{"compound": "calcite-type GaBO3", "space_group": "R-3c", "method": "HSE06", "energy of formation [eV/atom]": -2.2}
{"compound": "Co3Se4", "space_group": "C2/m, monoclinic", "system": "ISPIN = 1", "method": "r²SCAN+rVV10", "energy of formation [eV/atom]": -0.3, "measured": "Co0.75Se (alloy, γ): formation enthalpy = -71.4 kJ/mol (873 K result recalculated to 298 K with estimated heat capacity, isopiestic vapour pressure)"}